Compound & Space group & System & Functional & Remark & Relative energy ΔE with respect to the most favorable terrace site [eV] \\
\hline
copper (Cu) & Fm-3m, cubic & atomic Br adsorbate on the (100)-oriented surface, unreconstructed vicinal (9 -1 1) face with terraces 11.4 Å across, ledges along [011] decorated with one Br per 7.6 Å, each binding to 2 Cu of the edge row & PBEsol & not checked against measurements & -0.01 \\